Computed values

[HSE06] glassy AlNO (atomic ratio Al:N:O = 42.9:14.3:42.9), Cu in an interstitial position (remark: this method missed its lab check in oxides; a learned potential made the glass; often inside a band): std. dev. over sites, vertical level vs. VBM, +1 → +2 = 0.44 eV
[HSE06] glassy SnO (atomic ratio Sn:O = 33.3:66.7), substitutional Mn impurity at the Sn site (remark: this method missed its lab check; a learned potential made the glass): std. dev. over sites, vertical level vs. VBM, -1 → 0 = 0.36 eV, std. dev. over sites, vertical level vs. VBM, -2 → -1 = 0.57 eV
[HSE06] glassy HfO (atomic ratio Hf:O = 33.3:66.7), substitutional Co impurity at the Hf site (remark: this method missed its lab check; a learned potential made the glass; only 2 of 6 sites gave a value): std. dev. over sites, vertical level vs. VBM, -1 → 0 = 0.00 eV
[HSE06] amorphous TiO2, Pd on Ti's site (remark: this method missed its lab check; a learned potential made the glass): std. dev. over sites, vertical level vs. VBM, -1 → 0 = 0.32 eV, std. dev. over sites, vertical level vs. VBM, -1 → -2 = 0.28 eV, std. dev. over sites, vertical level vs. VBM, -2 → -1 = 0.42 eV, std. dev. over sites, vertical level vs. VBM, -3 → -2 = 0.32 eV
[HSE06] amorphous AlN, Se on Al's site (remark: this method missed its lab check in oxides; a learned potential made the glass): std. dev. over sites, vertical level vs. VBM, +2 → +1 = 0.24 eV, std. dev. over sites, vertical level vs. VBM, +1 → 0 = 0.56 eV
[HSE06] amorphous Ta2O5, interstitial Ag (remark: this method missed its lab check; a learned potential made the glass): std. dev. over sites, vertical level vs. VBM, +2 → +1 = 0.11 eV
[HSE06] glassy WO (atomic ratio W:O = 25:75), substitutional Cr impurity at the W site (remark: this method missed its lab check; a learned potential made the glass): std. dev. over sites, vertical level vs. VBM, -2 → -1 = 0.88 eV, std. dev. over sites, vertical level vs. VBM, -3 → -2 = 0.56 eV
[HSE06] glassy HfSiO (atomic ratio Hf:Si:O = 16.7:16.7:66.7), substitutional Cr impurity at the Hf site (remark: this method missed its lab check; a learned potential made the glass; often inside a band): std. dev. over sites, vertical level vs. VBM, -1 → -2 = 0.43 eV
[HSE06] glassy InO (atomic ratio In:O = 40:60), Ag in an interstitial position (remark: this method missed its lab check; a learned potential made the glass; only 2 of 6 sites gave a value): std. dev. over sites, vertical level vs. VBM, +3 → +2 = 0.28 eV
[HSE06] glassy SiO (atomic ratio Si:O = 33.3:66.7), holes trapped by the film itself (remark: this method missed its lab check; a learned potential made the glass; HSE06 spreads holes too much in silica): std. dev. over sites, vertical level vs. VBM, +2 → +1 = 1.02 eV
[HSE06] amorphous ZrO2, interstitial Cl (remark: this method missed its lab check; a learned potential made the glass; only 2 of 6 sites gave a value): std. dev. over sites, vertical level vs. VBM, 0 → +1 = 0.12 eV
[HSE06] glassy SiNO (atomic ratio Si:N:O = 40:40:20), substitutional Co impurity at the Si site (remark: this method missed its lab check in oxides; a learned potential made the glass): std. dev. over sites, vertical level vs. VBM, +1 → 0 = 0.84 eV, std. dev. over sites, vertical level vs. VBM, 0 → -1 = 1.08 eV